Calculated properties

When aqueous [Cu(C4H13N3)(H2O)]⁺ (roughly tetrahedral, singlet, ligand bound by 3 amine N; ligand, in any protonation state: diethylenetriamine) is calculated with B3LYP-D4/C-PCM with 12 explicit outer waters, the mean copper–amine nitrogen bond length is 2.112 Å, the Cu–water bond distance (avg.) is 2.186 Å, the number of solute–outer water hydrogen bonds with the solute as donor is 4 and the number of H-bonds accepted from outer-shell waters is 1.
When [Cu(NH2OH)2]⁺ in aqueous solution (linear, singlet, ligand bound by 2 amine N, protonated at O on N ×2; ligand, in any protonation state: hydroxylamine) is calculated with B3LYP-D4/C-PCM with 12 explicit outer waters, the mean copper–amine nitrogen bond length is 1.938 Å, the number of solute–outer water hydrogen bonds with the solute as donor is 3 and the number of H-bonds accepted from outer-shell waters is 3.
We ran B3LYP-D4/C-PCM with 12 explicit outer waters on the aqueous [Cu(C2H8N2)(H2O)3]²⁺ ion (square pyramidal, doublet, ligand bound by 2 amine N; ligand, in any protonation state: ethylenediamine) and found that its mean copper–amine nitrogen bond length is 2.032 Å, its Cu–water bond distance (avg.) is 2.120 Å, its number of solute–outer water hydrogen bonds with the solute as donor is 8 and its number of H-bonds accepted from outer-shell waters is 2.
We ran B3LYP-D4/C-PCM with 12 explicit outer waters on aqueous [Cu(C3H5NO2S)(H2O)3] (square pyramidal, doublet, ligand bound by 1 amine N and 1 thiol S; ligand, in any protonation state: L-cysteinate) and found that its mean copper–amine nitrogen bond length is 2.016 Å, its mean bond length from Cu to the ligand's thiol S is 2.321 Å, its Cu–water bond distance (avg.) is 2.168 Å, its number of solute–outer water hydrogen bonds with the solute as donor is 6 and its number of H-bonds accepted from outer-shell waters is 7.